Computed values

interstitial oxygen near the interfaces of SiO2 with the two polar faces of Al0.25Ga0.75N, 2.4 Å into the Al0.25Ga0.75N from interface 2, the N face, (000-1), of Al0.25Ga0.75N against SiO2, bonded to 2 Al + 2 Ga at charge +2, bonded to 2 Al + 1 Ga at charge -2 by HSE (remark: one site in one model; a metastable level; includes a wider rearrangement of the stack; the defect moves or rebonds away from this site; its depth differs with its charge; this method missed its lab check; includes rebonding) → vertical level above valence band of Al0.25Ga0.75N (charge +1 to +2) 0.06 eV, relaxation energy after the vertical transition (charge +1 to +2) 1.59 eV, mass-weighted displacement ΔQ between the charge states (+2/+1) 19.1 amu^½ Å